Simulation summary

β-ZrF$_4$(100) + 1 ZrF$_4$ unit, ligand transfer F* + AlCl(CH3)2 → Cl* + AlF(CH3)2, which hands Cl to the added Zr atom (originally bonded to 6 F; already with 1 Cl in place of as many F), 1.54 nm² cell / r2SCAN+rVV10 / transition-state Bader charge of the reacting Zr atom 2.76 e / transition-state Bader charge of the reacting F atom -0.71 e / transition-state Bader charge of the reacting Al atom 2.37 e / transition-state Bader charge of the reacting Cl atom -0.65 e
clean monoclinic ZrO$_2$($\bar{1}$11) surface, ligand transfer O* + BF3 → O-BF2* + F*, which hands F to a top Zr atom (originally bonded to 6 O), 1.33 nm² cell / r2SCAN+rVV10 (remark: the saddle covers only a later part of the step) / transition-state Bader charge of the reacting Zr atom 2.69 e / transition-state Bader charge of the reacting O atom -1.54 e / transition-state Bader charge of the reacting B atom 2.48 e / transition-state Bader charge of the reacting F atom -0.75 e
α-cristobalite SiO$_2$(101) surface with 4.9 single silanol groups/nm², reaction O-Zr(NMe2)3* + N2H4 → O-Zr(NMe2)2(NHNH2)* + HNMe2 (co-reactant's ligand exchange; following O-H* + Zr(NMe2)4 → O-Zr(NMe2)3* + HNMe2; the grafted Zr is bonded to one O and one OH of the surface), 1.63 nm² cell / r2SCAN+rVV10 (remark: the starting surface has a lower form; charges from the smooth valence density) / transition-state Bader charge of the reacting zirconium atom 2.49 e / transition-state Bader charge of the reacting hydrogen atom 0.47 e